Simulation summary

At the r²SCAN level, an In atom (with a share of the trapped electrons; neighbours O at 2.11, 2.21 and 2.39 Å; nearest metal Ga at 2.97 Å; 1.5 Å from the defect) at an O vacancy (charge 0; the missing O was bonded to 1 In, 1 Ga and 2 Zn; nearest metals In at 1.5 Å, Ga at 1.8 Å, Zn at 2.2 Å, Zn at 2.7 Å and Ga at 3.5 Å) in amorphous InGaZnO4 quenched at 3 K/ps (remark: such values missed their lab check, which had only other elements; a learned potential made the glass; includes a lasting rearrangement of the glass) shows a ¹¹⁵In quadrupole coupling C_Q (eQV_zz/h) of -471 MHz and an asymmetry parameter of the nuclear quadrupole interaction of 0.43.